DFT results

NiCu2Al3 (space group P4/mmm), on the lattice of PtCu2Al3; PBEsol; mean distance to the nearest neighbour 2.595 Å; mean distance from the Ni site to its 14 nearest neighbours 2.757 Å
ordered W₀.₅Mo₀.₅Si₂ (space group C2/m), under +1.5% shear between [001] and [010]; LDA; mean distance to the nearest neighbour 2.572 Å; shortest distance from Mo to its first shell of neighbours 2.574 Å; longest distance from Mo to its first shell of neighbours 2.605 Å
MgZn₂PAs (space group P3m1), fixed MgCd₂PAs cell; PBEsol; mean distance to the nearest neighbour 2.623 Å; mean distance from the Zn site to its 7 nearest neighbours 2.766 Å
TaW₃S₄Se₄ (space group P3m1), under +3.6% shear between [1-100] and [11-20]; PBE+D3(BJ); mean distance to the nearest neighbour 2.463 Å; shortest distance from Ta to its first shell of neighbours 2.442 Å; longest distance from Ta to its first shell of neighbours 2.470 Å
intermetallic CuZr₂ (space group C2/m), ε_biax = -3.6% in the (010) plane, all other strains zero; PBEsol; mean distance to the nearest neighbour 2.573 Å; shortest distance from Cu to its first shell of neighbours 2.426 Å; longest distance from Cu to its first shell of neighbours 3.205 Å
ordered Si₀.₅Ge₀.₂₅Sn₀.₂₅ (space group P3m1), ε_biax = +2% in the (0001) plane, all other strains zero; PBE; mean distance to the nearest neighbour 2.515 Å; shortest distance from Ge to its first shell of neighbours 2.462 Å; longest distance from Ge to its first shell of neighbours 2.539 Å
intermetallic Na₉Ga₄ (space group Cmcm), fixed Na₉Sn₄ cell; r2SCAN; mean distance to the nearest neighbour 2.983 Å; mean distance from the Ga site to its first shell of neighbours 3.109 Å
Ag₃Bi₃AuSb (silver bismuth gold antimonide) (space group Pmm2), fixed Ag₃In₃AuSb cell; PBEsol; mean distance to the nearest neighbour 2.885 Å; mean distance from the Bi site to its first shell of neighbours 3.102 Å
SnI2, sheet, on the lattice of PbI2; PBE; mean distance to the nearest neighbour 3.237 Å; height between the outermost atoms 3.591 Å; mean distance from the Sn site to its 6 nearest neighbours 3.237 Å
GeSi3C3Sn (space group Pm), +1.5% uniaxial strain along [001], other dimensions held; r2SCAN; mean distance to the nearest neighbour 1.991 Å; shortest distance from Si to its first shell of neighbours 1.867 Å; longest distance from Si to its first shell of neighbours 2.054 Å
SnSi7C8 (space group P3m1), +1.6% biaxial strain in the (0001) plane, other dimensions held; r2SCAN; mean distance to the nearest neighbour 1.904 Å; shortest distance from C to its first shell of neighbours 1.854 Å; longest distance from C to its first shell of neighbours 2.056 Å
HfNbS₄ (hafnium niobium sulfide), isolated sheet, fixed HfNbSe₄ cell; PBEsol; mean distance to the nearest neighbour 2.499 Å; height between the outermost atoms 2.919 Å; mean distance from the S site to its 3 nearest neighbours 2.517 Å